melilite-type Be2Nd2O7Si by r²SCAN -> me* 0.86 m_e
F5MnRb3 (space group I4/mcm) by r2SCAN+U -> me* 0.56 m_e
Br4CsFe (space group Pnma) by r2SCAN+U+rVV10 -> me* 6.40 m_e
KMgMoF6 (space group Imma) by r2SCAN+U -> me* 0.95 m_e
AsPo2Rb (space group R-3m) by r2SCAN+rVV10 -> me* 0.06 m_e
Ba5N5Nb (space group Pbcm) by r²SCAN -> me* 0.53 m_e
Cl3GaH2 (space group Cmcm) by r2SCAN+rVV10 -> me* 0.96 m_e
Sr4NpN4 (space group C2/m) by r2SCAN+rVV10 -> me* 0.89 m_e
CaCl6K2V (space group Fm-3m) by r2SCAN+U+rVV10 -> me* 2.10 m_e
Mn2Na2Se4V (space group C2/m) by r²SCAN -> me* 4.50 m_e
Cl8CrRb3Tl3 (space group C2/m) by r2SCAN+U+rVV10 -> me* 3.90 m_e
Bi3InNa4S8 (space group R-3m) by r²SCAN -> me* 0.36 m_e
Zn3MnSe4 (space group I-42m) by r²SCAN -> me* 0.19 m_e
BeK2O10Si4 (space group P2_1/c) by r²SCAN -> me* 0.53 m_e
AsCl6Cs2K (space group Fm-3m) by r2SCAN+rVV10 -> me* 0.78 m_e
Cs3O6PuRb2 (space group C2/m) by r²SCAN -> me* 28.00 m_e
BiIrO4 (space group P2_1/c) by HSE -> me* 1.00 m_e
BrI2In (space group P1) by r2SCAN+rVV10 -> me* 1.20 m_e
As2CdRa2 (space group Cmc2_1) by r2SCAN+rVV10 -> me* 0.12 m_e
Fe2O13Ru2Sr8 (space group C2/m) by r2SCAN+U -> me* 9.40 m_e
Mg14MnCrO16 (space group Pmmm) by r2SCAN+U -> me* 2.90 m_e
AcNa3Pm2Se6 (space group C2/m) by r2SCAN+rVV10 -> me* 0.52 m_e
AgNa2NpO6 (space group C2/m) by r²SCAN (remark: Its Ag is formally divalent, but has no moment here. Opposed spins weren't tried, and may lie lower and have a far wider gap, so this state and its values may be false) -> me* 1.50 m_e
Ba2GeO4 (space group P21/c) by r²SCAN -> me* 0.42 m_e